According to G₀W₀@r²SCAN, La2TlSbO6 (space group P21/c) has a computed band gap by G0W0 of 4.74 eV. At the G₀W₀@r²SCAN level, Mo2AlCsO8 (space group P-3m1) shows a computed band gap by G0W0 of 6.83 eV. At the G₀W₀@r²SCAN level, GaCsSi3P4 (space group P21/m) shows a computed band gap by G0W0 of 2.42 eV. According to G₀W₀@r²SCAN, SrNdGaO4 (space group Cmcm) (against: CdTe) (remark: 4f levels left out) has a computed band gap by G0W0 of 5.58 eV.